Fe2Co3Ge (P-3m1)
functional: r2SCAN
Fe atomic magnetic moment μ(Fe): 3.14 Bohr magnetons